Simulation summary

* CuAu-ordered copper gallium telluride: r2SCAN lowest optical-branch frequency at the BZ center (negative for an imaginary mode) 56.44 cm^-1
* cadmium selenide (space group R3m, rhombohedral): r2SCAN lowest optical-branch frequency at the BZ center (negative for an imaginary mode) 24.43 cm^-1